DFT results

hexagonal Sc2ZnGeO6 in #187 by PBEsol => enthalpy of formation -2.5 eV per atom
monoclinic NaW2S4 in #10 by PBE => enthalpy of formation -0.6 eV per atom
orthorhombic NaScBi2Sb2 in #38 by vdW-DF-cx (remark: doubtful: it includes the strain energy of another functional's geometry) => enthalpy of formation -0.3 eV per atom
hexagonal CrWO2 in #174 by PBE => enthalpy of formation -0.8 eV per atom
beta-Sn3N4 in P63/m by r²SCAN+rVV10 => enthalpy of formation 0.1 eV per atom
trigonal In4Se3S in #164, ordering with P-3m1 symmetry, 17% of pairs unlike by PBE+D3 (remark: doubtful: it includes the strain energy of another functional's geometry) => enthalpy of formation -0.5 eV per atom
FeCl2, two-dimensional structure by revPBE => enthalpy of formation -0.8 eV per atom
hexagonal In2NP in #187 by rev-vdW-DF2 => enthalpy of formation 0.7 eV per atom
tetragonal Hf2ZrTiSe8 in #111 by SevenNet-l3i5 (machine-learned potential) => enthalpy of formation -1.0 eV per atom
trigonal Pb3Si5 in #156 by PBEsol => enthalpy of formation 0.3 eV per atom
orthorhombic SnO in #31 by LDA (remark: doubtful: it relaxed to a cell whose proportions differ from the given one's by over 8%) => enthalpy of formation -1.4 eV per atom; vs observed: SnO (P4/nmm): formation enthalpy = -280.7 kJ/mol (298 K)
rhombohedral Hf2CN in #166 by PET-OMAD-S (machine-learned potential) => enthalpy of formation -1.6 eV per atom